Compound, Symmetry, System, Functional, Strain energy per atom [meV atom⁻¹], Average of the two in-plane principal stresses (tension taken as positive) [GPa]
orthorhombic MnFeNi, "Imm2, orthorhombic", -1.2% (001) biaxial strain, MACE-MPA-0 (machine-learned potential), 3.033, -3.652
rhombohedral TaNbFe4In2, "R-3m, rhombohedral", +2.4% (0001) biaxial strain, revPBE, 18.68, 8.083